Calculated properties

## Cs2Rb2AuBr2Cl in P2/m, no. 10
HSE06+BSE results
binding energy of the lowest direct exciton: 1.982 eV